DFT results

HSE06 run on LaNbO4 in Cmc21, (110) surface, 7.6 Å film finished: surface energy = 0.83 J/m2
r²SCAN run on AlGa3HgSb4Te in Pm, #6 finished: density = 5.792 g/cm³, mean distance to the nearest neighbour = 2.660 Å, lattice constant a = 7.584 Å, lattice constant b = 4.399 Å, lattice constant c = 18.24 Å, β of the conventional cell = 97.84 °
HISS run on F6Fr2InNa in Fm-3m, #225, (1 1 0) surface plane, 6.4 Å film (remark: doubtful: it includes the strain energy of another functional's geometry) finished: surface energy = 0.30 J/m2
HSE06 run on AlMoSb in I4mm, #107, (1 0 0) surface plane, 3.4 Å film finished: density of states within about 0.2 eV of the Fermi level = 0.266 states/eV per atom
r²SCAN+rVV10 run on BiCo2Nb6Sb in Pm, #6 finished: density of states within about 0.4 eV of the Fermi level = 0.708 states/eV per atom, energy of mixing from Nb3CoBi and Nb3CoSb in the P21/m structure = 2.309 meV/atom
vdW-DF3-opt1 run on Hf4O in Pm-3m, #221, neutral O vacancy defect (Vac_O), 40-atom cell, Hf-rich (remark: doubtful: it includes the strain energy of another functional's geometry) finished: formation energy = 0.42 eV
LDA run on Ge2NbTi2 in P4/mbm, #127 finished: density of states within about 0.2 eV of the Fermi level = 0.514 states/eV per atom
r²SCAN run on AlCCrTa in P63mc, #186, (10-10) surface plane, 5.1 Å film finished: calculated band gap = 0.00 eV
r²SCAN-L run on WAs2 in C2/m, Bi substituting for As (8-fold site), 1 in 24 finished: density of states within about 0.4 eV of the Fermi level = 0.419 states/eV per atom
HSE06 run on LaYPS in R3m, (11-20) surface, 4.0 Å film finished: work function = 2.38 eV
LDA run on ZrTi2SnSe8 in P2/m, sheet, 1 layer (remark: doubtful: it includes the strain energy of another functional's geometry) finished: formation energy = -0.90 eV/atom
BEEF-vdW run on H4K2Mg in I4/mmm, #139, (0 0 1) surface plane, 20.1 Å film finished: surface energy = 0.19 J/m2